Computed values

[rev-vdW-DF2] 1T-TiSe2: heat of formation = -1.15 eV per atom
[PBEsol] K2 O15 Tl10 U3 [Cm]: heat of formation = -1.76 eV per atom
[r²SCAN] In1 S2 Sc1 [P63/mmc]: heat of formation = -1.51 eV per atom
[r2SCAN+rVV10] P3 Rb1 Si3 [Cmc21]: heat of formation = -0.36 eV per atom
[r²SCAN] BaZnO2 [Cmcm]: heat of formation = -2.26 eV per atom
[r2SCAN+rVV10] Cs1 La1 S4 Si1 [Pnma]: heat of formation = -1.74 eV per atom
[r²SCAN] ordered Na0.5Li0.5AlO2 [R-3m]: heat of formation = -2.87 eV per atom
[r²SCAN] Cu2 In1 Th2 [P4/mbm]: heat of formation = -0.30 eV per atom
[r2SCAN+D4] Cd1 Ge2 I6 [P-31m]: heat of formation = -0.44 eV per atom
[HSE06+D3] α-ZrNCl: heat of formation = -2.00 eV per atom
[r²SCAN] NdPtSn [Pnma]: heat of formation = -1.14 eV per atom
[r²SCAN] Cu1 K1 S4 Sc2 [P21/m]: heat of formation = -1.74 eV per atom